Calculated properties

ReAu3Cu (C2/c), -3% biaxial strain in the (100) plane, other dimensions held / MACE-MPA-0 (machine-learned potential) / ΔE vs. the undeformed cell 40.45 meV per atom / average in-plane stress (tensile positive) -14.98 GPa
MnCdSe2 (Cm), (001) plane strained biaxially by +0.8% / PET-OMat-S (machine-learned potential) / ΔE vs. the undeformed cell 0.815 meV per atom / average in-plane stress (tensile positive) 0.588 GPa
y-Y2Si2O7, (001) plane strained biaxially by +2% / PET-OMat-S+D3(BJ) (machine-learned potential) / ΔE vs. the undeformed cell 6.991 meV per atom / average in-plane stress (tensile positive) 4.230 GPa
GaPd5Zr (P4/mmm), uniaxial strain ε = -2% along [001] / HSE06 hybrid DFT (remark: doubtful) / ΔE vs. the undeformed cell 3.018 meV per atom